First-principles data

crystal	space group	case	functional	density of electronic states g(E) within roughly 0.2 eV on either side of the Fermi level [states/eV per atom]	orientationally averaged unscreened plasma frequency [eV]	ω_p (basal plane) [eV]	c-axis Drude plasma frequency [eV]	orientation-averaged ρλ product [10⁻¹⁶ Ω m²]	basal-plane ρλ [10⁻¹⁶ Ω m²]
Zr₃HfP₂	I4mm	in the unit cell of HfTi₃P₂	r²SCAN	0.430	4.947	5.293	4.170	12.42	11.60